According to optB88-vdW, CaAu2Cd (space group Fm-3m, #225) has a single-crystal elastic constant C44 of 26.65 GPa, an isotropic Poisson ratio (VRH) of 0.379, a longitudinal sound velocity v_l (polycrystalline) of 2.950 km/s, a shear sound speed (polycrystalline) of 1.304 km/s and a Θ_D (elastic) of 157.7 K.